First-principles data

Q: What does r2SCAN give for an O atom (bonded to 1 Ga and 3 Zn; 2.99 Å from the defect) at interstitial H (charge -1; as a hydroxyl; nearest metals Zn at 2.2 Å, Zn at 2.4 Å, Zn at 2.4 Å, Zn at 2.5 Å and Zn at 2.6 Å) in amorphous gallium zinc oxide with an atomic Ga:Zn ratio of 1:2 (remark: not checked against measurements; a learned potential made the glass; metals trap two of the electrons, and in HSE06 such forms are almost never as stable as charge +1; includes a lasting rearrangement of the glass; without the cell's charged background, about 0.2 eV higher per unit of positive charge; with the core hole its sign may differ)?
A: The initial-state ΔBE(O 1s) vs. the O mean in the defect-free film is 0.34 eV and the initial-state O 1s core-level binding energy shift relative to the same atom in the defect-free structure is 0.01 eV.

Q: What does ωB97M-V//r2SCAN+rVV10 give for Cl2 adsorbed at the hydroxylated (111) facet of bixbyite-structured In2O3 bearing 3.4 bridging OH groups per nm² (not dissociated, surface concentration 0.56E14 cm-2) (remark: not checked against measurements; partly dissociated, with a bond stretched by over 18%; a bond of the surface opens)?
A: The E_ads (negative for stable adsorption) is -0.48 eV.

Task: estimate the PBE0-D3(BJ)/SMD//B3LYP-D4 result for the aqueous cleavage of the Si-N bond of Si(NH2)2(OH)-NH2 (a cluster model of silicon nitride) by HF with H3O⁺ (3 further explicit waters, etchant at 1 mol/L, its parts already together, an alternative to the lowest path found, associative path) (remark: this method missed its lab check; ωB97M-V's Si-N barriers are far below those from measured etch rates).
Answer: Gibbs free energy of activation ΔG‡ at 25 °C for the greatest climb from the reactants or any previously reached minimum 43.7 kJ mol⁻¹

Task: estimate the r2SCAN result for an In atom (bonded to 6 O; 2.59 Å from the defect) at interstitial H (charge +1; as a hydroxyl; nearest metals In at 2.6 Å, In at 2.6 Å, In at 2.8 Å, Zn at 2.9 Å and Zn at 3.1 Å) in amorphous indium zinc oxide with an atomic In:Zn ratio of 1:1 (remark: not checked against measurements; a learned potential made the glass; without the cell's charged background, about 0.2 eV higher per unit of positive charge; with the core hole its sign may differ).
Answer: initial-state ΔBE(In 1s) vs. the In mean in the defect-free film -0.07 eV and initial-state In 1s core-level binding energy shift relative to the same atom in the defect-free structure 0.04 eV

Task: estimate the RPBE//r2SCAN+rVV10 result for the reaction SbH* → Sb* + H* (decomposition of an adsorbed fragment; the group's H moves to a surface Ge atom that is bonded to its site) bridging neighbouring atoms of two dimers in one row (Ge and Ge) on Ge-capped Si(001)-(2×1) surface, otherwise clean (slab area 2.36 nm² per cell) (remark: r2SCAN+rVV10 missed its lab check on barriers; a state with two lone dangling bonds may have a lower, spin-polarized form).
Answer: activation energy 0.54 eV and Ea,rev 0.78 eV

Q: What does r2SCAN give for an O atom (bonded to 2 In and 1 Zn; 3.12 Å from the defect) at an O vacancy holding two H (charge +2; as one H on metal and a hydroxyl; the missing O was bonded to 4 In; nearest metals In at 2.1 Å, In at 2.3 Å, In at 2.3 Å, In at 2.6 Å and Ga at 3.5 Å) in amorphous multicomponent oxide with In, Ga and Zn cations in a mole ratio of 3:1:2 (remark: such values missed their lab check; a learned potential made the glass)?
A: The ¹⁷O quadrupole coupling constant (C_Q) is 4.71 MHz and the asymmetry ηQ of the quadrupole coupling tensor is 0.31.

Q: What does r2SCAN on HSE06 geometries give for hafnium-site indium adjacent to hafnium-site zirconium in baddeleyite-type hafnium oxide (charge 0, spin 1/2, about C1 symmetry, nucleus: Hf with 7 O at 2.05 to 2.24 Å, 2.11 Å from the atom with the most spin)?
A: The spin density integrated over the atom's Voronoi cell is -0.008 electrons.

Q: What does r2SCAN with half a core hole give for an O atom (of a hydroxyl; neighbours Zn at 2.02 Å (which has 4 O), Zn at 2.13 Å (5 O), In at 2.24 Å (6 O); H at 0.982 Å; 0.98 Å from the defect) at interstitial H (charge +1; as a hydroxyl; nearest metals Zn at 2.3 Å, In at 2.6 Å, In at 2.6 Å, Zn at 2.6 Å and In at 2.9 Å) in amorphous indium zinc oxide with an atomic In:Zn ratio of 2:1 (broadened by 1 eV, energy scale aligned to the experimental peak of ZnO) (remark: not checked against measurements; a learned potential made the glass)?
A: The O K-edge σ_abs at peak 1 of 3 is 1.11 Mb, the O K-edge XAS peak cross-section (peak 2 of 3) is 1.26 Mb and the O K-edge XAS peak height (absolute cross section, 3rd of 3 peaks) is 1.32 Mb.

Task: estimate the r2SCAN+rVV10 result for the band of the bend of CH bonded to two C and two Mo (mixed with the C-C stretch of CH bonded to two C and two Mo; the 3rd highest in wavenumber of 7 such; 2 modes per cell) at the reacting site after the step RuCp2 → Ru(C5H5)* + C5H5* on clean Mo(110) surface (supercell cross-section 1.1 nm²) (remark: such values missed their lab check in r2SCAN+rVV10; the product may have lower forms).
Answer: lowest harmonic frequency in the band 1230 1/cm and harmonic wavenumber of the highest mode in the band 1248 1/cm

Task: estimate the r2SCAN molecular dynamics result for a recoiling Ga atom in GaSb [F-43m] (bonded to 4 Sb, 144-atom cell at 0 K, kicked along [0.34 0.92 -1], 49° from pointing at a bonded neighbour, on a line that passes 1.1 Å from the Ga atom 4.2 Å ahead) (remark: not checked against measurements).
Answer: threshold displacement energy for any permanent damage 6.61 eV and Ed (Frenkel defect, not necessarily of the primary knock-on atom) 6.61 eV

Q: What does HSE06 on r2SCAN geometries give for an O atom (bonded to 1 In and 2 Ga; 3.26 Å from the defect) at an O vacancy (charge +2; the missing O was bonded to 1 In, 2 Ga and 1 Zn; nearest metals Zn at 2.2 Å, Ga at 2.3 Å, Ga at 2.3 Å, In at 2.5 Å and Ga at 3.3 Å) in amorphous multicomponent oxide with In, Ga and Zn cations in a mole ratio of 2:3:1 (remark: such values missed their lab check; a learned potential made the glass; includes a lasting rearrangement of the glass)?
A: The ¹⁷O quadrupole coupling constant (C_Q) is 5.40 MHz.

Task: estimate the RPBE//rev-vdW-DF2 result for the reaction [CuI]3(g) → 3 CuI(s) (remark: this method missed its lab check, putting depositions too far uphill).
Answer: ΔE_elec of reaction 0.29 eV, Gibbs free energy change at 200 °C for gaseous reactants and products each at 1 bar 1.19 eV, Gibbs free energy change at 300 °C for gaseous reactants and products each at 1 bar 1.37 eV and Gibbs free energy change at 400 °C for gaseous reactants and products each at 1 bar 1.54 eV

Q: What does DD-PBE0 on r2SCAN geometries give for an added Sn atom in a-La2O3 (+4 charge state, Fermi level at the middle of the gap, averaged over supercells using the most stable site in each) (remark: not checked against measurements; a learned potential made the glass; the glass settled further in some cells)?
A: The formation energy with μ_Sn set to the energy of an isolated Sn atom is -3.30 eV.

Task: estimate the ωB97X-D3(BJ) result for an intermediate of the gas-phase silylation Mo(CH2CHCH2)Cp(CO)2 + Si2Cl6 → Mo(SiCl3)Cp(CO)2 + SiCl3CH2CHCH2 (singlet, whose only reacting bonds are the old Mo-C and the new Mo-Si, off the path).
Answer: r(Mo–C) of the scissile bond 2.32 Å, Mayer bond index of the Mo-C bond that the reaction cleaves 0.97, length of the Si-Si bond cleaved in the reaction 3.64 Å, MBO(Si–Si), bond broken by the reaction 0.00, d(Mo–Si) for the bond formed by the reaction 2.51 Å and Mo-Si MBO (bond formed on reaction) 0.89

Task: estimate the RPBE//rev-vdW-DF2 result for CH3 on Rh(211) at an initial Cp coverage of 1.7 nm⁻² (cell cross-section 1.78 nm^2) (remark: the same calculation in rev-vdW-DF2 missed its lab check on clean surfaces; the search may have missed a lower arrangement of the layer; the clean surface's cell may differ in width).
Answer: ΔΔE_ads vs. clean surface (positive = weaker binding) 0.07 eV

Q: What does r2SCAN+rVV10 give for atomic Ir on a single HfSe2 sheet (1T polytype, isolated adatom)?
A: The shortest distance to an Se atom at the transition state of the lowest-barrier hop is 2.34 Å, the adatom height at the transition state of the easiest hop, relative to the clean surface's outermost atom is 0.04 Å, the Bader charge in the transition state (TS) of the easiest hop is -0.43 e and the magnitude of the adatom's Hirshfeld spin moment at the transition state of the lowest-barrier hop is 0.48 μB.

Q: What does r2SCAN give for an O atom (bonded to 1 Ga and 2 Zn; to 1 In, 1 Ga and 1 Zn without the defect; 2.71 Å from the defect) at interstitial H (charge -1; as a hydroxyl; nearest metals Zn at 2.3 Å, Zn at 2.4 Å, In at 2.5 Å, Zn at 2.7 Å and Ga at 2.8 Å) in amorphous multicomponent oxide with In, Ga and Zn cations in a mole ratio of 5:1:3 (remark: not checked against measurements; a learned potential made the glass; the structure isn't a minimum in HSE06; it may ionize in a larger cell; metals trap two of the electrons, and in HSE06 such forms are almost never as stable as charge +1; includes a lasting rearrangement of the glass; without the cell's charged background, about 0.2 eV higher per unit of positive charge; with the core hole its sign may differ)?
A: The initial-state ΔBE(O 1s) vs. the O mean in the defect-free film is -0.69 eV and the initial-state O 1s core-level binding energy shift relative to the same atom in the defect-free structure is -0.31 eV.

Q: What does harmonic transition-state theory on r2SCAN+rVV10//rev-vdW-DF2 give for the SiH2Cl2* → SiH2Cl* + Cl* step on Si-terminated Mo3Si(110) at a CO precoverage of 3.0 nm⁻² (cell cross-section 1.35 nm^2) (remark: the same calculation in rev-vdW-DF2 missed its lab check on clean surfaces' barriers; an adsorbed state may be short-lived; it may split as it lands)?
A: The log₁₀ of the forward rate constant kf (s⁻¹) at 200 °C is 9.3, the log₁₀ of the forward rate constant kf (s⁻¹) at 300 °C is 9.9 and the log₁₀ of the forward rate constant kf (s⁻¹) at 400 °C is 10.3.

Task: estimate the one-shot HSE06 on r2SCAN+rVV10 orbitals and geometries result for an unsupported (101) slab of rutile GeO2 (space group P42/mnm) containing 6 cation layers ((2×1) surface cell of 46 Å², 2 NH3 adsorbed per side) (remark: this method missed its lab check; sensitive to the arrangement of H; the k-mesh can miss a band edge).
Answer: ionization energy from the bulk VBM averaged over both surfaces 6.71 eV

Task: estimate the r2SCAN result for a C vacancy with added 4 H near the interface of SiO2 on the polar faces of 4H-SiC (d = 3.8 Å into 4H-SiC, interface 1: SiO2/Si-face 4H-SiC(0001)) (remark: one site in one model; this method missed its lab check).
Answer: equilibrium Si-H bond length, charge state 0 1.449 Å, harmonic Si–H stretching wavenumber in charge state 0 2464 1/cm, Si-H stretching-mode wavenumber including anharmonicity, charge state 0 2414 1/cm, harmonic Si-D bond-stretching wavenumber, charge state q = 0 1773 1/cm and anharmonic ν(Si-D), q = 0 1747 1/cm

Q: What does PBEsol give for a single Mn adatom on the Pd(111) surface (remark: the same calculation in r2SCAN+rVV10 missed its lab check on barriers)?
A: The lowest-barrier direction's hop activation energy is 0.102 eV.

Q: What does transition-state theory on HSE06-D3(BJ)//r2SCAN+rVV10 give for the etch step F(g) → F (on the site's own C), with the surface's C-C parted (the first reaction of F• near the C-C back bond of (*C)2(*CF)CF) on 2×1 dimer-reconstructed diamond(100) surface, one F per dimer atom (1.01 nm^2 surface supercell) (remark: this method missed its lab check on barriers; another bond may react more easily; semilocal DFT tends to lower or remove radicals' barriers)?
A: The log10 r (r in s⁻¹ per free site) from the gas phase at 1 Torr, 25 °C is -43.8, the log10 r (r in s⁻¹ per free site) from the gas phase at 1 Torr, 250 °C is -23.4 and the log10 r (r in s⁻¹ per free site) from the gas phase at 1 Torr, 600 °C is -12.5.

Task: estimate the r2SCAN ΔSCF on r2SCAN+rVV10 geometries result for a C atom (bonded to O and 2 C; one of 2 alike) of intact adsorbed acetylacetone (enol) on dried amorphous SiO2 surface with strained, exposed Si and a free OH density of 1.4 nm⁻² (coverage 0.69 × 10¹⁴ cm⁻²) (remark: not checked against measurements; one small patch, and a learned potential made the glass; the surface is metastable, as it has a lower form; at best metastable, as a reacted form is lower).
Answer: initial-state part of the C 1s shift (relative to C bonded to O and 2 C in gaseous Hacac, C-O 1.25 Å, C-C 1.43 to 1.50 Å) 1.98 eV

Task: estimate the PBEsol result for randomly distributed Pt_Al substitutional defects in aluminum (Al) [Fm-3m] (N_defects/N_sites = 12.0/100).
Answer: density of states at the Fermi level 0.36 states/(eV atom)